r²SCAN-L gives GaAlZn2Y (P2221) (remark: doubtful: it includes the strain energy of another functional's geometry) a relative energy vs. Pma2 ordering of -0.264 meV per atom.